Simulation summary

PBEsol run on ScAgAlSn (space group Pmmm) finished: enthalpy of formation = -0.43 eV atom⁻¹
LDA run on C6H4F8N2O6 (space group P-1) (remark: doubtful: it includes the strain energy of another functional's geometry) finished: enthalpy of formation = -1.00 eV atom⁻¹
r2SCAN run on Sr4Zn3Ga (space group Pmm2) finished: enthalpy of formation = -0.27 eV atom⁻¹
r2SCAN run on Cs2US4 (space group I4/mmm) finished: enthalpy of formation = -1.56 eV atom⁻¹
BLYP run on spinel NiIn2O4, FM ordering (remark: doubtful: it includes the strain energy of another functional's geometry) finished: enthalpy of formation = -1.19 eV atom⁻¹
PBEsol run on Mg2CoZn3 (space group R-3m) finished: enthalpy of formation = -0.16 eV atom⁻¹
MACE-MPA-0 (machine-learned potential) run on Na3Ag3As2 (space group R-3m) finished: enthalpy of formation = -0.29 eV atom⁻¹
r2SCAN run on Ag4AuSnSb2 (space group P-4m2) finished: enthalpy of formation = 0.10 eV atom⁻¹
PBEsol run on GeSe (space group Pm-3m) finished: enthalpy of formation = 0.08 eV atom⁻¹ [experiment: GeSe (Pnma): formation enthalpy -50.3 kJ/mol, or -0.261 eV/atom (298.15 K, fluorine combustion calorimetry)]
HSE06 run on Sc2Te (space group P63mc) (remark: doubtful: it includes the strain energy of another functional's geometry) finished: enthalpy of formation = -0.69 eV atom⁻¹
PBEsol run on Tl8Al (space group I4/mmm) finished: enthalpy of formation = 0.08 eV atom⁻¹
PBEsol run on LiCN (space group Pmmn) finished: enthalpy of formation = -0.18 eV atom⁻¹ [experiment: LiCN (Pnma): formation enthalpy -121 kJ/mol, or -0.418 eV/atom]